DFT results

crystal & symmetry & system & functional & remark & result \\
\hline
W-for-Sc substitution at the CSL interface of Al$_{3}$Sc(111) and WC-type TaN(0001) (N-terminated) & - & optimal segregation site, A = 0.87 nm² per solute, coincidence lattice of 1:4 surface meshes, azimuthal rotation 0°, TaN strained by -1.6% and -1.6% & r²SCAN & an idealized interface, with no sites tried inside the TaN & minimum W-Al distance from the solute 2.77 Å; q$_{Bader}$ of the W solute -2.69 e; Voronoi volume V$_{V}$ of solute W 16.2 Å^3 \\
the aqueous cleavage of the W-O bond of WO2(OH)-OWO2OH (a cluster model of WO3) by HCl & - & 3 further explicit waters, etchant at 1 mol/L, its parts already together, a path on which the metal first binds the new group & PBE0-D3(BJ)/SMD//B3LYP-D4 & this method missed its lab check; includes the metal's uptake of water; the metal may hold too few waters; forms with a further bridge, which can be much lower, were left out & free energy of the pre-reaction complex with respect to the isolated reactants at 25 °C -17.2 kJ/mol; G$_{rel}$ of the intermediate after coordination of a new non-water ligand to the metal and before bond cleavage (25 °C, reference: separated reactants) -31.3 kJ/mol; G$_{rel}$(TS2) at 25 °C (W–O bond rupture, isolated reactants = 0) 12.3 kJ/mol; relative free energy of the product complex (PC) at 25 °C, with the sum of the isolated reactants set to zero -5.0 kJ/mol \\
fcc Ir Σ27 (1 $\bar{4}$ 1)/($\bar{1}$1 $\bar{4}$ 5) asymmetric grain boundary (θ = 35.4°) with interstitial O & - & position 16 in the MLIP stability order of 123 sites (most stable = 1), coverage of 1.06 solute atoms per nm² & PBEsol + Landauer transport & the same calculation in r2SCAN missed its lab check on pure metals' clean boundaries; the solute changed the boundary's structure & solute-induced increase in specific grain boundary resistance -0.003 fΩ m²; specific resistance 0.607 fΩ m²; average electron reflection coefficient, incident from the (1 $\bar{4}$ 1) grain 55.8 %; average electron reflection coefficient, incident from the ($\bar{1}$1 $\bar{4}$ 5) grain 55.1 %; ballistic Landauer conductance per unit area 0.9132 ×10¹⁵ S/m² \\
Si/Ti co-substituted Pca2₁ HfO$_{2}$ (Si on 6.25% of cation sites, Ti on 6.25% of cation sites) & - & zero stress, single Hf$_{28}$Si$_{2}$Ti$_{2}$O$_{64}$ SQS, single domain, axis 1 ∥ long axis, axis 3 ∥ P (fluorite reference) & GGA-PBEsol & not checked against measurements; the polar phase is strongly distorted & effective thin-film piezoelectric constant d33,f, clamped in plane, along c -6.97 pm/V \\
zinc on the aluminum site near the interface of a-Al$_{2}$O$_{3}$ on a-In$_{3}$GaZn$_{2}$O$_{8}$ & - & at a depth of 0.3 Å in amorphous Al$_{2}$O$_{3}$ from interface 1, 4-fold coordinated by O & HSE06 & one site in one model; this method missed its lab check & isotropic O-17 hyperfine coupling constant of the atom with the largest spin density, charge state 0 -36.6 MHz \\
amorphous ternary oxide containing indium and gallium in a mole ratio of 1 to 5 & - & Ga atom (with a share of the trapped electrons; neighbours O at 1.89, 1.95 and 1.98 Å; nearest metal Ga at 2.59 Å; 1.41 Å from the defect) at an O vacancy (charge 0; the missing O was bonded to 3 Ga; nearest metals Ga at 1.4 Å, Ga at 1.6 Å, Ga at 2.8 Å, Ga at 3.2 Å and Ga at 3.4 Å) & HSE06 ΔSCF on r2SCAN geometries & not checked against measurements; a learned potential made the glass & Ga 2p core-level binding energy shift relative to the Ga average in the defect-free film -0.11 eV \\
ZrB$_{2}$ & P6/mmm & solute Zn atoms, chemical potentials bounded by the elemental phases or spontaneous vacancy formation, competing compounds not considered & PBEsol on r2SCAN geometries & not checked against measurements; may not be converged with the cell's size; this route is in doubt & activation energy for interstitial diffusion at equilibrium under Zr-rich conditions, referenced to the most stable site 9.60 eV; activation energy for interstitial diffusion at equilibrium under B-rich conditions, referenced to the most stable site 9.35 eV \\
germanium–germanium bond cleavage of Ge(GeH$_{3}$)$_{2}$(OH)–GeH$_{3}$ by acid hydrolysis with H$_{3}$O⁺ in water, modelling germanium & - & direct mechanism with no adduct intermediate, 3 additional explicit waters, etchant concentration 1 mol/L & ωB97M-V/C-PCM//B3LYP-D4 & this method missed its lab check; the change with temperature is unreliable; probably too high, as the hydronium must stay beside the bond; ωB97M-V's barriers for Ge and SiGe are far above those from measured etch rates & base-10 logarithm of the per-bond Eyring rate in s⁻¹ at 80 °C and an etchant concentration of 1 mol L⁻¹ -16.1; base-10 logarithm of the per-bond Eyring rate in s⁻¹ at 160 °C and an etchant concentration of 1 mol L⁻¹ -12.6 \\
interstitial H in amorphous In-Mg oxide (In:Mg = 5:1) & - & 145-atom sample no. 2 & r²SCAN & a learned potential made the glass; not checked against measurements; the RPA puts such levels lower in energy & energy below the CB edge at which the formation energies of the most stable +1 site and the most stable -1 site cross (hydride only for charge -1) -1.32 eV \\
the reaction CHCHCHCCHCH* → CHCHCCHCCH* + H* on Rh(100) & - & - & harmonic transition-state theory on RPBE//rev-vdW-DF2 & - & log10 of the forward rate coefficient in s⁻¹ at 200 °C 6.9; log10 of the forward rate coefficient in s⁻¹ at 300 °C 8.0; log10 of the forward rate coefficient in s⁻¹ at 400 °C 8.7; base-10 logarithm of the per-site reverse rate constant in s⁻¹ at 300 °C and unit coverages 5.4 \\
perovskite SrZrO$_{3}$ with 1 substitutional W_Zr and 1 V_Sr in 8 formula units & - & most favorable arrangement found, cell and ions relaxed, space group P1, referred to pseudo-cubic axes a ≤ b ≤ c & LDA & not checked against measurements; includes local shifts around the defects & mean Zr polar displacement ⟨u$_{a}$⟩ 0.015 Å; average polar displacement of Zr along b 0.011 Å; average polar shift of Zr in the c direction 0.041 Å \\
alpha-GaN & - & Ge$_{Ga}$–F$_{N}$ pair, μ$_{tot}$(q = +3) = 0 μB, μ$_{tot}$(q = +2) = 1 μB & r2SCAN + one-dimensional multiphonon theory with HSE06 coupling & one charge is never the lowest (negative U); the pair isn't bound at some charges; one vibration describes it poorly; from an extrapolated curve; near or past the s-wave limit, so it only shows fast capture; such values missed their lab check badly, and real capture can be far faster & direct non-radiative multiphonon capture cross-section for electrons at 300 K, defect initially in charge state +3 4.1e-12 cm² \\
clean NiSi(010) (Pnma setting, b the shortest axis) & - & I atom (in I2Ti; bonded to Ti, and to Ni of the surface; one of 2 alike) of reacted TiI4 (split into I2Ti (on Ni and Si), I (on Si) and I (on Ni)), surface coverage 0.89 nm⁻² & r2SCAN+rVV10 & the thin slab distorts; the surface is metastable, as it has a lower form; other products may be lower & bond distance R(I–Ti) 2.78 Å; adsorbate–surface I–Ni bond length 2.75 Å; vertical distance above the highest heavy atom of the adsorbate-free surface 2.5 Å \\
a free-standing (001) film of 6 cation layers cut from monoclinic (P21/c) Hf0.5Zr0.5O2 & - & Hf and Zr in alternate planes, 2×1 cell, bare, doped with 2 Ga for Hf and 1 O vacancy per 53 Å² cell, dopants in the second cation layer at the face with the lower vacuum level before doping & LDA on r2SCAN+rVV10 geometries & the same calculation in r2SCAN+rVV10 missed its lab check; includes a lasting rearrangement of the host; the doped film is only metastable with the dopants in the middle & Ga dopant segregation energy referenced to the mid-film position, negative for favorable segregation -0.307 eV per Ga \\
indium on the hafnium site near the interface of a-HfO$_{2}$ on a-In$_{3}$GaZn$_{2}$O$_{8}$ & - & at a depth of 5.7 Å in amorphous HfO$_{2}$ from interface 1, 6-fold coordinated by O & TASK & one site in one model; shallow levels aren't counted & thermodynamically stable charge state for all Fermi levels in the gap of amorphous In$_{3}$GaZn$_{2}$O$_{8}$ -1 e \\
clean rutile TiO$_{2}$(110) surface & - & reaction Ti* + CH3SH(g) → Ti(SCH3)* + H* (on O) at a top Ti atom (originally bonded to 5 O), 1.15 nm^2 surface supercell & HSE06-D3(BJ)//r2SCAN+rVV10 & not checked against measurements; sensitive to the slab's thickness & reaction energy of ligand uptake -1.34 eV \\